When Te on C's site in C in Fd-3m (charge +2, no free-carrier scattering, 1e20 defects/cm³) is calculated with HSE06 (partly with r²SCAN force constants) + T-matrix and Boltzmann transport (remark: the same calculation in r2SCAN missed its lab check on dopants that give free carriers; from a small supercell, whose images affect the defect strongly), the κL (300 K, defect mass perturbation only) is 557 W m-1 K-1 and the phonon thermal conductivity at 300 K with defect-induced force-constant changes but no mass difference is 1050 W m-1 K-1.
We ran rev-vdW-DF2 on substitutional Al on the Rh site 0.8 Å below the Si-terminated (011) surface of MnP-type RhSi (crystal axes b, a, c in order of increasing length) and found that its perpendicular height of aluminum measured from the outermost atoms of the clean surface is -0.78 Å, its shift of Al from its lattice site is 0.22 Å, its nearest Al–Si separation is 2.49 Å, its nearest Al–Rh separation is 2.67 Å, its Al Bader charge is 1.76 e and its maximum atomic displacement d_max in the host is 0.34 Å.
We ran ωB97M-V//PBE0-D3(BJ) on the gas-phase reaction TaMe3 → TaMe2 + Me (remark: spin-contaminated; a ground state's spin is unsure) and found that its enthalpy of bond dissociation at 298 K is 308.8 kJ mol⁻¹, its Gibbs energy change on reaction at 298 K and 1 bar is 268 kJ mol⁻¹, its Gibbs energy change on reaction at 500 K and 1 bar is 239 kJ mol⁻¹ and its Gibbs energy change on reaction at 700 K and 1 bar is 210 kJ mol⁻¹.
We ran DFT-HSE06 on Co_Mg in Mg1 O1 (q = +1) and found that its Co–O interatomic distance (6 closest O neighbours) is 1.98 Å and its spring constant along the Co–O axis for each of the 6 nearest O atoms is 3.9 eV/Å².